- reaction of the HF2⁻ anion with Si(GeH3)2F–GeH3 (model compound for SiGe) that cleaves the Si–Ge linkage in water, explicit solvation by 3 further H2O, 1 mol dm⁻³ etchant, by an associative mechanism: r2SCAN-D4/SMD//B3LYP-D4 (remark: this method missed its lab check; rough, as its top isn't a saddle; ωB97M-V's barriers for Ge and SiGe are far above those from measured etch rates) effective activation Gibbs energy at 25 °C (maximum rise above the lowest preceding minimum, reactants included) 63.1 kJ mol⁻¹, log10 of the pseudo-first-order Eyring rate constant per bond in s⁻¹ at 25 °C and 1 mol/L etchant 1.7
- Si–O bond cleavage in Si(OH)2F-OSi(OH)3 (SiO2 cluster model) by HO2⁻ in aqueous solution with the anion's O–O bond left intact, explicit solvation by 3 further H2O, 1 mol dm⁻³ etchant, by an associative mechanism: ωB97M-V/C-PCM//B3LYP-D4 (remark: this method missed its lab check) effective activation Gibbs energy at 25 °C (maximum rise above the lowest preceding minimum, reactants included) 53.1 kJ mol⁻¹, log10 of the pseudo-first-order Eyring rate constant per bond in s⁻¹ at 25 °C and 1 mol/L etchant 3.5
- Ge–O bond cleavage in Ge(GeH3)3–OH (germanium cluster model) by H3PO4 in aqueous solution, 3 additional explicit waters, etchant concentration 1 mol/L, direct mechanism with no adduct formation, alternative to the lowest-energy path located: ωB97M-V/SMD//B3LYP-D4 (remark: this method missed its lab check; rough, as a constrained structure stands in for a saddle) effective activation Gibbs energy at 25 °C (maximum rise above the lowest preceding minimum, reactants included) 60.3 kJ mol⁻¹
- the aqueous cleavage of the Ge-Si bond of Ge(SiH3)3-SiH3 (a cluster model of SiGe) by water, 3 further explicit waters, in pure water, direct path with no adduct: ωB97M-V/SMD//B3LYP-D4 (remark: this method missed its lab check; ωB97M-V's barriers for Ge and SiGe are far above those from measured etch rates) effective activation Gibbs energy at 25 °C (maximum rise above the lowest preceding minimum, reactants included) 210.8 kJ mol⁻¹, per-bond log10 TST rate (rate in s⁻¹) in water alone at T = 25 °C -24.1
- aqueous cleavage of the In-O bond of In(OH)2(H2O)-OGa(OH)2(H2O) (a cluster model of an oxide of In, Ga, Zn or Sn, such as IGZO or ITO) by HF with H3O⁺, 3 additional H2O treated explicitly, pre-associated etchant at 1 mol dm⁻³, initial addition of the new group to the metal as an alternative to the lowest route found: r2SCAN-D4/SMD//B3LYP-D4 (remark: this method missed its lab check; the metal has fewer neighbors than in many solids, so may react far more easily than its film; the metal may hold too few waters; ωB97M-V's barriers on metals are below measured ones; forms with a further bridge, which can be much lower, were left out) effective activation Gibbs energy at 25 °C (maximum rise above the lowest preceding minimum, reactants included) 56.0 kJ mol⁻¹
- Si–C bond-breaking reaction of Si(OH)3-CH2SiH3 (a cluster modeling SiC or SiCO) with HF2⁻ in water, explicit solvation by 3 further H2O, 1 mol dm⁻³ etchant, by an associative mechanism: DLPNO-CCSD(T)/CBS//B3LYP-D4 plus ωB97M-V/SMD solvation (remark: this method missed its lab check) effective activation Gibbs energy at 25 °C (maximum rise above the lowest preceding minimum, reactants included) 144.6 kJ mol⁻¹, log10 of the pseudo-first-order Eyring rate constant per bond in s⁻¹ at 25 °C and 1 mol/L etchant -12.5
- aqueous oxidation of the Si-P bond of SiH2(OH)-PH2 (a cluster model of phosphorus-doped silicon) by HO2⁻, 3 extra explicit H2O, [etchant] = 1 M, multistep oxidation pathway: PBE0-D3(BJ)/SMD//B3LYP-D4 (remark: this method missed its lab check) effective activation Gibbs energy at 25 °C (maximum rise above the lowest preceding minimum, reactants included) 41.8 kJ mol⁻¹, log10 of the pseudo-first-order Eyring rate constant per bond in s⁻¹ at 25 °C and 1 mol/L etchant 5.5
- aqueous oxidation of the Ge-Ge bond of Ge(GeH3)(OH)2-GeH3 (a cluster model of germanium) by peracetic acid with HF, 1 mol dm⁻³ preassociated etchant, 3 further water molecules treated explicitly, oxidation in more than one elementary step: LC-ωPBE-D3(BJ)/SMD//B3LYP-D4 (remark: this method missed its lab check; B3LYP-D4 and ωB97M-V disagree, so the saddle may be misplaced; ωB97M-V's barriers for Ge and SiGe are far above those from measured etch rates) effective activation Gibbs energy at 25 °C (maximum rise above the lowest preceding minimum, reactants included) 117.5 kJ mol⁻¹, decadic logarithm of the Eyring–Polanyi rate per bond in s⁻¹ at 25 °C with the pre-formed etchant complex at 1 mol dm⁻³ -7.8
- aqueous cleavage of the Si-Ge bond of Si(OSiH3)(GeH3)2-GeH3 (a cluster model of SiGe under its native oxide) by water, direct mechanism in pure water, no adduct, 3 extra explicit H2O: PBE0-D3(BJ)/SMD//B3LYP-D4 (remark: this method missed its lab check; ωB97M-V's barriers for Ge and SiGe are far above those from measured etch rates) effective activation Gibbs energy at 25 °C (maximum rise above the lowest preceding minimum, reactants included) 84.4 kJ mol⁻¹, per-bond log10 TST rate (rate in s⁻¹) in water alone at T = 25 °C -2.0
- SiH2(OH)-SiH3 + HO2⁻ reaction in water (Si–Si bond oxidation, silicon cluster model), 3 extra explicit H2O, [etchant] = 1 M, multistep oxidation pathway: ωB97M-V/C-PCM//B3LYP-D4 (remark: this method missed its lab check) effective activation Gibbs energy at 25 °C (maximum rise above the lowest preceding minimum, reactants included) 24.5 kJ mol⁻¹, log10 of the pseudo-first-order Eyring rate constant per bond in s⁻¹ at 25 °C and 1 mol/L etchant 8.5
- Ge–Ge bond scission in Ge(SiH3)2(OH)-GeH3 (SiGe cluster model) by aqueous F⁻, explicit solvation by 3 extra waters, 1 molar etchant, direct channel, not via an adduct: PBE0-D3(BJ)/SMD//B3LYP-D4 (remark: this method missed its lab check; ωB97M-V's barriers for Ge and SiGe are far above those from measured etch rates) effective activation Gibbs energy at 25 °C (maximum rise above the lowest preceding minimum, reactants included) 130.8 kJ mol⁻¹, log10 of the pseudo-first-order Eyring rate constant per bond in s⁻¹ at 25 °C and 1 mol/L etchant -10.1
- the aqueous cleavage of the Si-O bond of SiF3-OSiH3 (a cluster model of SiO2) by HF with HCl, 3 further explicit waters, etchant at 1 mol/L, its parts already together, an alternative to the lowest path found, associative path: r2SCAN-D4/SMD//B3LYP-D4 (remark: this method missed its lab check) effective activation Gibbs energy at 25 °C (maximum rise above the lowest preceding minimum, reactants included) 47.9 kJ mol⁻¹
- the aqueous oxidation of the Si-Sn bond of SiH2(OH)-SnH3 (a cluster model of SiGeSn) by HO2⁻, 3 further explicit waters, etchant at 1 mol/L, multistep oxidation: PBE0-D3(BJ)/SMD//B3LYP-D4 (remark: this method missed its lab check) effective activation Gibbs energy at 25 °C (maximum rise above the lowest preceding minimum, reactants included) 39.3 kJ mol⁻¹, log10 of the pseudo-first-order Eyring rate constant per bond in s⁻¹ at 25 °C and 1 mol/L etchant 5.9
- aqueous-phase Si–H bond breaking induced by OH⁻ in the Si(GeH3)(SiH3)2–H cluster representing SiGe, 3 additional explicit H₂O, etchant at 1 mol L⁻¹, alternative pathway (associative) rather than the lowest found: PBE0-D3(BJ)/SMD//B3LYP-D4 (remark: this method missed its lab check) effective activation Gibbs energy at 25 °C (maximum rise above the lowest preceding minimum, reactants included) 79.2 kJ mol⁻¹
- aqueous cleavage of the Si-H bond of Si(SiH3)(CH3)(OH)-H (a cluster model of silicon with carbon) by F⁻, explicit solvation by 3 further H2O, 1 mol dm⁻³ etchant, by an associative mechanism: ωB97M-V/C-PCM//B3LYP-D4 (remark: this method missed its lab check) effective activation Gibbs energy at 25 °C (maximum rise above the lowest preceding minimum, reactants included) 74.1 kJ mol⁻¹, log10 of the pseudo-first-order Eyring rate constant per bond in s⁻¹ at 25 °C and 1 mol/L etchant -0.2
- Si–C bond cleavage in Si(OH)3-C(SiH3)3 (SiC or SiCO cluster model) via acid hydrolysis with H3O⁺ in water, 3 additional explicit waters, etchant concentration 1 mol/L, direct mechanism with no adduct formation, alternative to the lowest-energy path located: ωB97M-V/C-PCM//B3LYP-D4 (remark: this method missed its lab check; probably too high, as the hydronium must stay beside the bond) effective activation Gibbs energy at 25 °C (maximum rise above the lowest preceding minimum, reactants included) 207.0 kJ mol⁻¹
- the aqueous cleavage of the Si-Si bond of SiH2(SiH3)-SiH3 (a cluster model of silicon) by HF2⁻, 3 further explicit waters, etchant at 1 mol/L, associative path: ωB97M-V/C-PCM//B3LYP-D4 (remark: this method missed its lab check; rough, as its top isn't a saddle) effective activation Gibbs energy at 25 °C (maximum rise above the lowest preceding minimum, reactants included) 105.6 kJ mol⁻¹, log10 of the pseudo-first-order Eyring rate constant per bond in s⁻¹ at 25 °C and 1 mol/L etchant -5.7
- the aqueous cleavage of the Si-Si bond of Si(OH)3-SiH3 (a cluster model of silicon) by HF, 6 further explicit waters, etchant at 1 mol/L, associative path: ωB97M-V/C-PCM//B3LYP-D4 (remark: this method missed its lab check) effective activation Gibbs energy at 25 °C (maximum rise above the lowest preceding minimum, reactants included) 78.1 kJ mol⁻¹, log10 of the pseudo-first-order Eyring rate constant per bond in s⁻¹ at 25 °C and 1 mol/L etchant -0.9
- reaction of the OH⁻ anion with Si(OH)3–OSi(OH)3 (model compound for SiO2) that cleaves the Si–O linkage in water, explicit solvation by 3 further H2O, 1 mol dm⁻³ etchant, by an associative mechanism: r2SCAN-D4/SMD//B3LYP-D4 (remark: this method missed its lab check) effective activation Gibbs energy at 25 °C (maximum rise above the lowest preceding minimum, reactants included) 50.8 kJ mol⁻¹, log10 of the pseudo-first-order Eyring rate constant per bond in s⁻¹ at 25 °C and 1 mol/L etchant 3.9
- Ti–O bond cleavage in Ti(OH)3-OTi(OH)3 (a cluster model of TiO2) by H2O2 in aqueous solution with the reagent's O–O bond left intact, 3 additional explicit water molecules, 1 M etchant, pathway in which the metal first binds the incoming group: PBE0-D3(BJ)/SMD//B3LYP-D4 (remark: this method missed its lab check; the metal has fewer neighbors than in many solids, so may react far more easily than its film; the metal may hold too few waters; ωB97M-V's barriers on metals are below measured ones; forms with a further bridge, which can be much lower, were left out) effective activation Gibbs energy at 25 °C (maximum rise above the lowest preceding minimum, reactants included) 49.5 kJ mol⁻¹, log10 of the pseudo-first-order Eyring rate constant per bond in s⁻¹ at 25 °C and 1 mol/L etchant 4.1
- aqueous cleavage of the B-O bond of [B(OH)3-OSiH3]⁻ (a cluster model of borosilicate glass) by water, 3 further explicit waters, in pure water, dissociative path: PBE0-D3(BJ)/SMD//B3LYP-D4 (remark: this method missed its lab check) effective activation Gibbs energy at 25 °C (maximum rise above the lowest preceding minimum, reactants included) 38.1 kJ mol⁻¹, per-bond log10 TST rate (rate in s⁻¹) in water alone at T = 25 °C 6.1
- hydrolytic cleavage in water of the germanium–hydrogen bond of germanium modeled as a Ge(GeH3)(OH)2–H cluster, +3 explicit H2O, pure H2O, direct, no adduct, not the lowest path found: ωB97M-V/SMD//B3LYP-D4 (remark: this method missed its lab check; ωB97M-V's barriers for Ge and SiGe are far above those from measured etch rates) effective activation Gibbs energy at 25 °C (maximum rise above the lowest preceding minimum, reactants included) 152.9 kJ mol⁻¹
- silicon–hydrogen bond scission in SiF3-H on reaction with HF2⁻ under aqueous conditions, explicit solvation by 3 further H2O, 1 mol dm⁻³ etchant, by an associative mechanism: ωB97M-V/SMD//B3LYP-D4 (remark: this method missed its lab check; rough, as its top isn't a saddle) effective activation Gibbs energy at 25 °C (maximum rise above the lowest preceding minimum, reactants included) 29.6 kJ mol⁻¹, log10 of the pseudo-first-order Eyring rate constant per bond in s⁻¹ at 25 °C and 1 mol/L etchant 7.6
- reaction of HF with Ga(OH)2(H2O)–OGa(OH)2(H2O) (model compound for Ga2O3) that cleaves the Ga–O linkage in aqueous solution, 3 additional explicit water molecules, 1 M etchant, pathway in which the metal first binds the incoming group: PBE0-D3(BJ)/SMD//B3LYP-D4 (remark: this method missed its lab check; the metal has fewer neighbors than in many solids, so may react far more easily than its film; the metal may hold too few waters; ωB97M-V's barriers on metals are below measured ones; forms with a further bridge, which can be much lower, were left out) effective activation Gibbs energy at 25 °C (maximum rise above the lowest preceding minimum, reactants included) 35.8 kJ mol⁻¹, log10 of the pseudo-first-order Eyring rate constant per bond in s⁻¹ at 25 °C and 1 mol/L etchant 6.5